Computed values

reaction Ru(cymene)(chd)* → Ru(cyclo[CH2CHCHCHCHCH])(cymene)* + H* on Ru(0001) precovered with 5.0 O per nm², 1.59 nm² cell, chd: 1,3-cyclohexadiene, cymene: p-cymene | harmonic transition-state theory on r2SCAN+rVV10//rev-vdW-DF2 (remark: the same calculation in rev-vdW-DF2 missed its lab check on clean surfaces' barriers; any barrier to entering the layer is left out; may be too fast, as any rise to the separated fragments isn't counted) | log10 of the reaction probability per collision from the gas (300 °C, if the layer doesn't block it): 0.0